In4AsPBi2 (#82) was studied in WC, where its mean atomic volume equals 32.4 Å³/atom.